* TiMo3S4Te4 (P3m1), neutral Te-on-S antisite (site 1 of 4), 36-atom cell, from the pure elements: PET-OMAD-S (machine-learned potential) (remark: doubtful: it includes the strain energy of another functional's geometry) defect formation energy 0.7 eV
* BiSb₃Te₆, neutral Te vacancy (site 6 of 6) in a sheet, relative to the pure elements, supercell of 20 atoms: SCAN (remark: doubtful: it includes the strain energy of another functional's geometry) defect formation energy 1.3 eV
* ordered Hf₀.₂₅Zr₀.₂₅Ti₀.₅S₂ (P3m1), neutral H in an interstitial position, relative to the pure elements, supercell of 36 atoms: DFT-LDA (remark: doubtful: it includes the strain energy of another functional's geometry) defect formation energy -0.2 eV
* ordered AlP₀.₅As₀.₅ (R3̄m), neutral Al-on-P antisite defect, relative to the pure elements, supercell of 52 atoms: MACE-MPA-0 (machine-learned potential) defect formation energy 1.7 eV
* ZrSiC2 (R3m), neutral Si interstitial, 64-atom cell, from the pure elements: SevenNet-l3i5 (machine-learned potential) defect formation energy -3.1 eV
* ordered TiSnS₃.₅Se₀.₅ (P3m1), neutral Ti vacancy (next to 6 S), relative to the pure elements, supercell of 36 atoms: MACE-MPA-0+D3(BJ) (machine-learned potential) defect formation energy 5.1 eV
* BiSb₃Se₃Te₃ (P1), neutral Se vacancy (next to 2 Bi and 4 Sb), relative to the pure elements, supercell of 30 atoms: PBE+D3 (remark: doubtful: it includes the strain energy of another functional's geometry) defect formation energy 1.9 eV
* Al₂GaB₃N₆ (Cm), neutral Ga-on-B antisite defect (site 1 of 3), relative to the pure elements, supercell of 36 atoms: PBE+D3(BJ) defect formation energy 2.9 eV